DFT-PBEsol gives CuAg7 (P4/mmm) a density of states within about 0.2 eV of the Fermi level of 0.276 states/eV per atom.
DFT-r2SCAN gives SnAgCuAu (Ama2) a density of states within about 0.2 eV of the Fermi level of 0.275 states/eV per atom.
rev-vdW-DF2 gives SbBSe (R-3m) a density of states within about 0.2 eV of the Fermi level of 0.139 states/eV per atom.
MS-B86bl gives Al3Pd4Hf (R-3m) a density of states within about 0.2 eV of the Fermi level of 0.458 states/eV per atom.
WC gives Al3Ni (Pmmm) a density of states within about 0.2 eV of the Fermi level of 0.402 states/eV per atom and a mean Fermi velocity of 7.576 10⁵ m/s.
DFT-r2SCAN predicts that AgKCl3 (R-3c) has a density of states within about 0.2 eV of the Fermi level of 0.267 states/eV per atom.
r2SCAN+SOC gives FeCo2Ga (Fm-3m) (+1.6% biaxial strain in the (001) plane) a density of states within about 0.2 eV of the Fermi level of 0.431 states/eV per atom, a largest spin moment on one atom of 2.927 μB and a largest orbital moment on one atom, in size of 0.041 μB.
vdW-DF3-opt2 gives GaAu2Zn (P63/mmc) (pressurized to 7.5 GPa) a density of states within about 0.2 eV of the Fermi level of 0.189 states/eV per atom.
DFT-PBEsol gives CoSmGe (P4/nmm) a density of states within about 0.2 eV of the Fermi level of 3.413 states/eV per atom, a spin polarisation near the Fermi level of 79.08 % and a largest spin moment on one atom of 5.628 μB.
HISS gives Al8Ir (I4/mmm) (biaxial ε∥ = -0.75%, (110) plane) a density of states within about 0.2 eV of the Fermi level of 0.353 states/eV per atom, an energy relative to the unstrained cell of 1.210 meV/atom and a mean in-plane stress, positive in tension of -1.831 GPa.
DFT-r2SCAN gives Sn2MgSb2 (R-3m) (at the lattice parameters of MgSn2As2) a density of states within about 0.2 eV of the Fermi level of 0.248 states/eV per atom, a shear modulus (Hill average) of 40.34 GPa, a Young's modulus (Hill average) of 105.7 GPa, an elastic constant C11 of 151.8 GPa, an elastic constant C12 of 58.94 GPa and an elastic constant C13 of 75.37 GPa.
DFT-r2SCAN predicts that Cd4MgLi3 (P-4m2) has a density of states within about 0.2 eV of the Fermi level of 0.262 states/eV per atom.